Q: What does r2SCAN give for Cr7Sn (space group I4/mmm) (remark: doubtful)?
A: The S-wave velocity of the polycrystalline material is 3.368 km/s and the θD from elastic constants is 450.7 K.